{"compound": "short-circuited capacitor of tetragonal P4mm PbTiO3(001) with TiN(001) electrodes", "system": "16 cation planes thick, ending in TiO2 below and PbO above, rock-salt TiN strained to fit the film, abrupt single-domain model", "method": "PBEsol on r²SCAN+rVV10 geometries", "remark": "not checked against measurements; the electrode is strained by up to 8.1%; sensitive to the k-mesh; carriers spilled into the film in r2SCAN+rVV10, so barriers and fields reflect a pinned band edge, not the interface", "difference between the polarities in the two interfaces' mean electron barrier (polarized up minus down) [eV]": 0.08}
{"compound": "a shorted capacitor of tetragonal (P4mm) KNbO3 (001) between Al(001) electrodes", "system": "16 cation planes thick, ending in NbO2 below and KO above, fcc Al strained to fit the film, abrupt single-domain model", "method": "r²SCAN+rVV10", "remark": "not checked against measurements; an electrode reconstructed; sensitive to the k-mesh; carriers spilled into the film in r2SCAN+rVV10, so barriers and fields reflect a pinned band edge, not the interface", "difference between the polarities in the two interfaces' mean electron barrier (polarized up minus down) [eV]": -0.13}
{"compound": "orthorhombic (Pca2_1) Hf0.5Zr0.5O2(001) ferroelectric capacitor with Mo(110) electrodes at zero bias", "system": "8 cation planes thick, ordered alloy, bcc Mo strained to fit the film, abrupt single-domain model, polarization counted from cubic fluorite, with 1/2 O removed for each outermost cation at its top interface", "method": "LDA on r²SCAN+rVV10 geometries", "remark": "not checked against measurements", "difference between the polarities in the two interfaces' mean electron barrier (polarized up minus down) [eV]": -0.16, "energy difference between the polarities (polarized up minus down) [J/m²]": 0.15}
{"compound": "tetragonal BaTiO3(001) film (space group P4mm) between two short-circuited RuO2-terminated SrRuO3(001) electrodes", "system": "17 cation planes thick, ending in BaO, cubic perovskite SrRuO3 strained to fit the film, abrupt single-domain model, with Ca in place of all the outermost cations at its top interface", "method": "r²SCAN+rVV10", "remark": "not checked against measurements; sensitive to spin; a band edge is near the Fermi level in r2SCAN+rVV10, so carriers may spill into the film", "difference between the polarities in the two interfaces' mean electron barrier (polarized up minus down) [eV]": 0.05}